DFT results

HSE predicts that Co on Si's site near the interface of pseudomorphic Si0.75Ge0.25 on Si(001) (depth 2.1 Å in Si₀.₇₅Ge₀.₂₅ from interface 1, 4 Si nearest neighbours) (remark: one site in one model; one charge is only metastable; a lower electronic state wasn't relaxed; not converged with the cell's size) has a transition level above valence band of Si0.75Ge0.25 (+1/0) of -0.24 eV, a transition level below conduction band of Si0.75Ge0.25 (+1/0) of 1.15 eV, a transition level above valence band of Si (+1/0) of 0.02 eV and a transition level below conduction band of Si (+1/0) of 1.11 eV.